Simulation summary

UCaSi₄ (#15) | SevenNet-0 (machine-learned potential) | E_f -0.3 eV atom⁻¹
BaSrW2O8 (I-4) | DFT (LDA) (remark: doubtful: it includes the strain energy of another functional's geometry) | E_f -2.9 eV atom⁻¹